DFT results

formula & symmetry & system & theory & remark & result \\
\hline
YLaMg4 & F-43m & -4.5% biaxial strain in the (110) plane, other dimensions held & MS-PBEl & - & density of states within about 0.2 eV of the Fermi level 0.919 states/eV per atom; energy relative to the unstrained cell 35.00 meV/atom; mean in-plane stress, positive in tension -4.932 GPa \\
bismuthinite (bismuth(III) sulfide) & - & +1.5% biaxial strain in the (100) plane & r2SCAN+D3(BJ) & - & longest distance from S to its first shell of neighbours 3.031 Å; strain normal to the (100) plane -1.341 % \\
TiBaN2 & P4/nmm & - & optPBE-vdW & without LO-TO splitting & top optical phonon 768 cm⁻¹ \\
Ca3InO & Pm-3m & at 4 GPa & rMS-RPBEl & - & density of states within about 0.2 eV of the Fermi level 0.663 states/eV per atom \\
Au3AsSe4 & P-43m & - & DFT-LDA & - & volume 21.1 Å³ per atom \\
Ga4AlBN6 & R3 & - & DFT (PBEsol) & without LO-TO splitting & top optical phonon 783 cm⁻¹ \\
GaInMgO4 & R3m & -3% biaxial strain in the (0001) plane & DFT (PBEsol) & - & energy relative to the unstrained cell 20.33 meV/atom; mean in-plane stress, positive in tension -9.343 GPa \\
BaRbAs & P6_3/mmc & on the lattice of KBaAs & HSE06 hybrid DFT & - & computed smallest direct gap 1.456 eV \\